Simulation summary

Crystal & Symmetry & Functional & Remark & Result \\
\hline
AcICl$_{3}$ & P2$_{1}$ & r2SCAN+rVV10 & - & net magnetization 0.0 Bohr magnetons per atom \\
CuBi$_{2}$CsS$_{4}$ & R3m & HSE06 & - & calculated E$_{g}$ 0.7 eV \\
Mo$_{5}$Cr$_{3}$Li$_{4}$O$_{16}$ & Cm & r2SCAN+U & - & volume 11 A^3/atom \\
Gd2B4C & Immm & r2SCAN & - & ρ 7.34 g cm⁻³; energy above the lowest-energy combination of other phases 9 meV/atom; energy of cohesion 6.35 eV per atom; electronic density of states at the Fermi level N(E$_{F}$) 0.21 per eV per atom \\
CsK2FeO4 & I-42m & r2SCAN+U & the magnetic order is undecided & max. atomic moment 2.37 μ_B; net magnetization 0.00 T; energy gain of the FM state over the most stable alternative spin configuration -0.8 meV per magnetic atom \\
CuRbF$_{4}$ & Cmcm & r2SCAN & - & formation energy per atom -2.2 eV per atom \\
Cu$_{5}$EuLi$_{3}$ & R-3m & r2SCAN & - & ρ 5.79 g cm⁻³; energy above the lowest-energy combination of other phases 46 meV/atom; energy of cohesion 2.96 eV per atom; electronic density of states at the Fermi level N(E$_{F}$) 0.46 per eV per atom \\
Rb2Li4O3 & C2/m & r2SCAN+U & - & formation energy per atom -1.7 eV per atom \\